DFT results

At the r2SCAN level, LaCu5P3 in Cmcm shows a mass per unit volume of 6.79 g/cc, a signed distance to the hull of all other phases (positive above) of -5 meV per atom, an atomisation energy per atom of 4.24 eV/atom and a Fermi-level density of states of 0.25 per eV per atom.
At the r2SCAN level, rubidium orthovanadate in I-42m, tetragonal shows a mass per unit volume of 3.67 g/cc, a signed distance to the hull of all other phases (positive above) of 64 meV per atom and an atomisation energy per atom of 4.57 eV/atom.
At the r2SCAN level, Ra2Pt in P6_3mc, hexagonal shows a mass per unit volume of 7.25 g/cc, a signed distance to the hull of all other phases (positive above) of -62 meV per atom, an atomisation energy per atom of 3.51 eV/atom and a Fermi-level density of states of 0.41 per eV per atom.
At the r2SCAN level, TlNbO3 in C2/c shows a mass per unit volume of 7.58 g/cc, a signed distance to the hull of all other phases (positive above) of -28 meV per atom and an atomisation energy per atom of 5.73 eV/atom.
According to r2SCAN, ScNb4GaB2 in I4/mcm, tetragonal has a mass per unit volume of 7.16 g/cc, a signed distance to the hull of all other phases (positive above) of 254 meV per atom, an atomisation energy per atom of 6.00 eV/atom and a Fermi-level density of states of 0.84 per eV per atom.
According to r2SCAN, SrCdGe2O6 in R3 has a mass per unit volume of 6.10 g/cc, a signed distance to the hull of all other phases (positive above) of 86 meV per atom and an atomisation energy per atom of 4.76 eV/atom.
At the r2SCAN+rVV10 level, (SCl2)(Br2) in P2/c, monoclinic shows a mass per unit volume of 3.00 g/cc and an atomisation energy per atom of 1.89 eV/atom.
At the r2SCAN level, SrTeO3 in R3c shows a mass per unit volume of 4.94 g/cc, a signed distance to the hull of all other phases (positive above) of 85 meV per atom and an atomisation energy per atom of 4.54 eV/atom. Experiment gives SrTeO3 (phase not stated) a density of 4.82 g/cm³.
According to r2SCAN, Nb2GeB2 in P6_3/mmc, hexagonal has a mass per unit volume of 7.52 g/cc, a signed distance to the hull of all other phases (positive above) of 18 meV per atom, an atomisation energy per atom of 6.49 eV/atom and a Fermi-level density of states of 0.33 per eV per atom.
At the r2SCAN+rVV10 level, BaSrBi in I4/mmm, tetragonal shows a mass per unit volume of 5.72 g/cc, an atomisation energy per atom of 3.26 eV/atom and a Fermi-level density of states of 0.213 per eV per atom.
According to r2SCAN, LaIrGa2 in Cmcm has a mass per unit volume of 9.58 g/cc, a signed distance to the hull of all other phases (positive above) of 45 meV per atom, an atomisation energy per atom of 4.97 eV/atom and a Fermi-level density of states of 0.69 per eV per atom.
At the r2SCAN+rVV10 level, RbCu4Se3 in P4/mmm shows a mass per unit volume of 6.09 g/cc, an atomisation energy per atom of 3.63 eV/atom and a Fermi-level density of states of 0.37 per eV per atom.
At the rev-vdW-DF2 level, Sr3N in P63/mcm shows a mass per unit volume of 3.19 g/cc, a signed distance to the hull of all other phases (positive above) of 18 meV per atom and a Fermi-level density of states of 0.59 per eV per atom.
At the PBEsol level, BaSn3 in P63/mmc shows a mass per unit volume of 6.74 g/cc and a Fermi-level density of states of 0.44 per eV per atom.
According to r2SCAN, In3Te2Se in C2/m has a mass per unit volume of 5.59 g/cc, a signed distance to the hull of all other phases (positive above) of 50 meV per atom and an atomisation energy per atom of 2.87 eV/atom.
At the r2SCAN+U level, LiMoO2 in R-3m shows a mass per unit volume of 5.53 g/cc and a signed distance to the hull of all other phases (positive above) of -33 meV per atom.